DFT results

When a free-standing HfO2 slab (parent phase: antipolar orthorhombic Pbca, orientation: (211), cation layers: 5) (4 O removed from each face of the 89 Å² slab cell with 2 F added for each one, indexed using cell edges of 10.0, 5.2 and 5.0 Å) is calculated with r2SCAN+rVV10 (remark: not checked against measurements), the interlayer separation Δz between cation planes 1 and 2 (plane 1 at the surface, two-face average) is 2.932 Å and the interlayer separation Δz between cation planes 2 and 3 (plane 1 at the surface, two-face average) is 2.931 Å.